Compound  System  Theory  Remark  log10(rate on TiN(100) / rate on Si3N4) at 150 °C
pristine TiN(100) compared to amorphous Si3N4 bearing NH2 (4.3 nm⁻²) and NH (4.3 nm⁻²)  initial uptake of tricarbonyl(2,3-dimethylbutadiene)ruthenium after the inhibitor ethanol (100 Pa; a layer with a one-molecule gap in each cell wherever it stays), under 10 Pa of precursor  transition-state theory on rev-vdW-DF2//r2SCAN+rVV10 (no better than guessing on published processes)  this method missed its lab check on sticking probabilities; first steps on ideal surfaces, not a film's selectivity; one patch of a glass that a learned potential made; the slab has a lower form; this approach missed its lab check on selectivity; uptake on Si3N4 is rough; uptake on TiN(100) may be too low  -9.2